DFT results

compound; space group; case; method; result
CuInO3SeSr2; P4/nmm, #129; -; r2SCAN meta-GGA; lowest optical phonon frequency at Γ (imaginary shown as negative) -49.91 1/cm
FeGa5Hf; P4/mmm, #123; uniaxial strain ∥ [100]: -3.6%, transverse dimensions constant; HSE06 hybrid DFT; lowest optical phonon frequency at Γ (imaginary shown as negative) 101.7 1/cm
SnSi3Ge6; Cm; +3.38% shear strain between [010] and [100]; HSE06 hybrid DFT; lowest optical phonon frequency at Γ (imaginary shown as negative) 71.56 1/cm
AlCu2; Cmc2_1, #36; -; DFT (PBEsol); lowest optical phonon frequency at Γ (imaginary shown as negative) 81.96 1/cm
In3LaNi; I-4m2, #119; -; DFT (PBEsol); lowest optical phonon frequency at Γ (imaginary shown as negative) -30.64 1/cm
Heusler TaRu2Al; Fm-3m; -; MACE-MPA-0 (machine-learned potential); lowest optical phonon frequency at Γ (imaginary shown as negative) 177.6 1/cm
Ba2BiIn6Sb; Amm2, #38; -; DFT (PBEsol); lowest optical phonon frequency at Γ (imaginary shown as negative) 15.52 1/cm
Na2AcLuS4; P2/m; -; DFT (PBEsol); "lowest optical phonon frequency at Γ (imaginary shown as negative) 52.45 1/cm; average high-frequency dielectric constant 5.287; long-wavelength index of refraction (isotropic average) 2.299"
CuGeOP; R3m, #160; -; HSE06 hybrid DFT; lowest optical phonon frequency at Γ (imaginary shown as negative) 24.94 1/cm
A15 trivanadium silicide; -; uniaxial strain ∥ [110]: -3%, transverse dimensions constant; DFT (PBEsol); lowest optical phonon frequency at Γ (imaginary shown as negative) 138.6 1/cm
B2NiPt; I-4m2, #119; at 4.5 GPa; r2SCAN meta-GGA; lowest optical phonon frequency at Γ (imaginary shown as negative) 151.1 1/cm
AuCoS2; P6_3/mmc, #194; -; PET-MAD-S 1.6 (machine-learned potential); lowest optical phonon frequency at Γ (imaginary shown as negative) 46.13 1/cm
CaPtSiGe2; I4mm; +2.4% biaxial strain in the (110) plane; DFT-LDA; lowest optical phonon frequency at Γ (imaginary shown as negative) 93.23 1/cm
GaTa; Cmcm, #63; -; r2SCAN meta-GGA; "lowest optical phonon frequency at Γ (imaginary shown as negative) 79.58 1/cm; λ_ep 0.239; electron mean free path at 300 K 13.96 nm"
In7P6Sb; R3m, #160; shear strain of +1.5% between the [1-100] and [11-20] directions; PET-OMAD-S (machine-learned potential); lowest optical phonon frequency at Γ (imaginary shown as negative) 20.20 1/cm
MoPt3Al2; P4/mmm; -; HSE06 hybrid DFT; lowest optical phonon frequency at Γ (imaginary shown as negative) 49.18 1/cm
Al2Fe7; P-3m1, #164; -; DFT (PBEsol); lowest optical phonon frequency at Γ (imaginary shown as negative) 139.9 1/cm
In2TaAsO8; Cmmm; -; r2SCAN meta-GGA; "lowest optical phonon frequency at Γ (imaginary shown as negative) -72.63 1/cm; average high-frequency dielectric constant 4.614; long-wavelength index of refraction (isotropic average) 2.148"
PtCd2; Fm-3m; -; PET-MAD-S 1.6 (machine-learned potential); lowest optical phonon frequency at Γ (imaginary shown as negative) 125.5 1/cm
BeCdS4Zn2; R3m, #160; under biaxial strain of +3% in the (0001) plane, other dimensions fixed; r2SCAN meta-GGA; "lowest optical phonon frequency at Γ (imaginary shown as negative) 46.22 1/cm; average high-frequency dielectric constant 5.328; long-wavelength index of refraction (isotropic average) 2.308; Δn (n_e − n_o) 0.017"
B2CoNiY; I-4m2, #119; -; HSE06 hybrid DFT; lowest optical phonon frequency at Γ (imaginary shown as negative) 163.4 1/cm
NbSiTi; I4/mmm, #139; lattice fixed to that of HfTiSi; HSE06 hybrid DFT; lowest optical phonon frequency at Γ (imaginary shown as negative) 106.3 1/cm
AgBaInMg2; I4mm, #107; -; HSE06 hybrid DFT; lowest optical phonon frequency at Γ (imaginary shown as negative) 71.44 1/cm
ordered In0.2Ga0.8As; R3m, #160; -; DFT (PBEsol); "lowest optical phonon frequency at Γ (imaginary shown as negative) 36.58 1/cm; average lattice thermal conductivity at 300 K 17.89 W/(m·K); in-plane (⊥ c) lattice thermal conductivity at 300 K 20.10 W/(m·K); lattice contribution to the c-axis thermal conductivity at 300 K 13.45 W/(m·K); average lattice thermal conductivity of the isotopically pure crystal at 300 K 18.08 W/(m·K)"